Simulation summary

PuZn2 in Fd-3m, Hf_{Pu} center, 1 out of 8
functional: LDA
remark: doubtful: it includes the strain energy of another functional's geometry
substitution energy E_sub: 0.06 eV

Sn3Si4Ge7 in Imm2, Al_{Si} center (site 4 of 4), 1 out of 8
functional: r²SCAN
substitution energy E_sub: 0.04 eV

SrTl2O2 in R-3m, In_{Tl} center, 1 out of 14
functional: r2SCAN+D3(BJ)
substitution energy E_sub: -0.11 eV

Ag2ZnAsS4 in I-4, Se_{As} center, 1 out of 4
functional: LDA
remark: doubtful: it includes the strain energy of another functional's geometry
substitution energy E_sub: 1.16 eV

Sr3Al2Ge4 in C2/m, Hg_{Al} center, 1 out of 6
functional: HSE
remark: doubtful: it includes the strain energy of another functional's geometry
substitution energy E_sub: 0.68 eV

SnGe4Se2Te3 in R3m, Bi_{Se} center (site 1 of 2), 1 out of 8
functional: PET-MAD-S 1.6 (machine-learned potential)
substitution energy E_sub: 1.18 eV

Ba2Al in I4/mmm, Hg_{Al} center, 1 out of 9
functional: r2SCAN+SOC
remark: doubtful
substitution energy E_sub: -1.20 eV

TiMoSe3Te in P3m1, P_{Se} center (site 2 of 3), 1 out of 12
functional: vdW-DF3-opt2
substitution energy E_sub: 1.03 eV

iron(II,III) oxide (Fe3O4) in Amm2, Ca_{Fe} center (site 1 of 2), 1 out of 18
functional: GGA-PBEsol
remark: doubtful: it relaxed to a cell whose proportions differ from the given one's by over 8%
substitution energy E_sub: -4.01 eV

Ge11Si5 in Cm, In substituting for Ge (site 8 of 11), 1 in 33
functional: r²SCAN
remark: doubtful
substitution energy E_sub: 0.89 eV

CsLi2BaBr5 in P4/mmm, Se_{Br} center (6-fold site), 1 out of 20
functional: r²SCAN
substitution energy E_sub: 3.04 eV

La2Ir3Ga in R-3m, Pd_{Ir} center, 1 out of 12
functional: r2SCAN+rVV10
substitution energy E_sub: -0.18 eV